{"compound": "α-cristobalite SiO2(101) with a single-silanol density of 4.9 nm⁻²", "system": "reaction O-ZrCl3* + H → O-ZrCl2* + HCl (ligand's removal by a hydrogen atom; following O-H* + ZrCl4 → O-ZrCl3* + HCl; the grafted Zr is bonded to one O and one OH of the surface), calculated in a cell of 1.63 square nanometers", "method": "transition-state theory on RPBE//r²SCAN+rVV10", "remark": "not checked against measurements; the products lie above the transition state", "log10 of the barrier-crossing rate in s⁻¹ per vacant site from the gas phase at 100 °C and 1 Torr": 2.1, "log10 of the barrier-crossing rate in s⁻¹ per vacant site from the gas phase at 200 °C and 1 Torr": 2.8, "log10 of the barrier-crossing rate in s⁻¹ per vacant site from the gas phase at 300 °C and 1 Torr": 3.3, "log10 of the barrier-crossing rate in s⁻¹ per vacant site from the gas phase at 400 °C and 1 Torr": 3.7}
{"compound": "Si(100)-(2×1), with one H on each dimer atom", "system": "reaction Si-H* + SiMe3Cl → Si-SiMe3* + HCl (ligand exchange on a hydrogen-ended surface), 1.18 nm² cell", "method": "transition-state theory on RPBE//r²SCAN+rVV10", "remark": "not checked against measurements", "log10 r (r in s⁻¹ per free site), from the gas phase at 1 Torr and 100 °C": -34.2, "log10 r (r in s⁻¹ per free site), from the gas phase at 1 Torr and 200 °C": -26.7, "log10 r (r in s⁻¹ per free site), from the gas phase at 1 Torr and 300 °C": -21.8, "log10 r (r in s⁻¹ per free site), from the gas phase at 1 Torr and 400 °C": -18.3}